Simulation summary

We ran DFT-PBEsol on Cs2Cu2Cl2IBr in Amm2 (+1.5% uniaxial strain along [001]) and found that its elastic strain energy is 0.326 meV/atom and its σ (uniaxial, tension positive) is 0.228 GPa. We ran DFT-r2SCAN on YRu2GeSi in I4mm (+3% biaxial strain in the (001) plane, other dimensions held) and found that its elastic strain energy is 34.31 meV/atom and its mean biaxial stress (tension positive) is 10.10 GPa.